First-principles data

When Ag3Ir (space group Pm-3m) is calculated with r²SCAN, the formation energy is 0.43 eV per atom.
We ran GGA-PBEsol on VScN2 (space group R-3m) and found that its formation energy is -1.64 eV per atom.